Simulation summary

| Compound | Space group | System | Theory | Remark | Defect formation enthalpy ΔH_f [eV] |
|---|---|---|---|---|---|
| HfTiMoCo | F-43m | neutral Mo-on-Hf antisite, 32-atom cell, from the pure elements | PET-OMat-S (machine-learned potential) | - | 0.3 |
| monoclinic Ca3 S4 Sb2 Te2 | #12 | neutral V_{Ca} defect (site 1 of 2), 33-atom cell, from the pure elements | rVV10 | - | 6.4 |
| YPt6Ga | P4/mmm | neutral Ga-on-Y antisite, 32-atom cell, from the pure elements | hybrid DFT (HSE06) | doubtful: it includes the strain energy of another functional's geometry | 2.6 |
| BeCu2GeTe4 | I-4 | neutral F interstitial, 40-atom cell, from the pure elements | DFT (PBEsol) | doubtful | -2.6 |
| tetragonal In1 Pt4 Sr2 Zn3 | #115 | neutral V_{Sr} defect, 30-atom cell, from the pure elements | r²SCAN+SOC | doubtful: it includes the strain energy of another functional's geometry | 3.9 |
| monoclinic Cd1 Pb1 Se4 Sn2 | #6 | neutral V_{Sn} defect (site 2 of 2), 32-atom cell, from the pure elements | DFT (r2SCAN) | doubtful: it includes the strain energy of another functional's geometry | 0.3 |
| monoclinic ordered Sr0.5Ca0.5SnTe2 | #10 | neutral Sn_{Te} defect (next to 2 Ca, 3 Sn and 1 Sr), 32-atom cell, from the pure elements | DFT (PBEsol) | doubtful | 2.5 |
| triclinic ordered Sn0.6Ge0.1Si0.3 | #1 | neutral Si_{Sn} defect (site 4 of 6), 30-atom cell, from the pure elements | DFT (PBEsol) | - | 0.0 |